DFT results

| Compound | Space group | Case | Theory | Remark | Result |
|---|---|---|---|---|---|
| IrPdNi2Si4 | Pm | - | revPBE | doubtful: it includes the strain energy of another functional's geometry | enthalpy of formation -0.5 eV atom⁻¹ |
| Co1 Ni4 Si10 | Immm, No. 71 | (010) in-plane biaxial strain of -1% | DFT (PBEsol) | - | atomic volume 13 Å³ per atom |